At the r²SCAN level, nitrogen hopping between interstitial positions in NiSi₂ (Fm3̄m, cubic) (at the top of the highest barrier on the 3D diffusion pathway, 2 Si and 2 Ni neighboring N) shows a vibrational energy ħω of N in the fixed host (lower of two modes across the path) of 22 meV and a vibrational energy ħω of N in the fixed host (higher of two modes across the path) of 131 meV.